Calculated properties

When 6.3 O per nm² adsorbed on Ge(100)-(2×1) with both atoms of every dimer singly capped by Cl (1.28 nm² surface cell) is calculated with r²SCAN+rVV10 (remark: a rebuilt layer, which a real surface needn't reach; from a provisional projection), the average back-bond ICOHP to Ge before surface modification (bonds that stay intact, surface Ge that receives 1 added O) is -5.17 eV and the mean ICOHP per intact Ge–Ge back bond in the modified surface, surface Ge carrying 1 added O is -5.28 eV.